Computed values

According to DFT (r2SCAN), an In atom (neighbours O at 2.03, 2.10, 2.15, 2.40 and 2.53 Å; H at 1.92 Å; nearest metal Zn at 3.00 Å; 1.92 Å from the defect) at interstitial H (charge -1; as H on metal; nearest metals In at 1.9 Å, In at 2.0 Å, Zn at 3.3 Å, Zn at 3.3 Å and Ga at 3.3 Å) in amorphous InGaZnO4 (remark: not checked against measurements; a learned potential made the glass; usually not the lowest form at this charge; without the cell's charged background, about 0.2 eV higher per unit of positive charge; with the core hole its sign may differ) has an initial-state In 1s binding-energy shift (relative to its element's mean in the defect-free film) of -0.14 eV and an initial-state In 1s binding-energy shift (relative to the same atom without the defect) of -0.13 eV.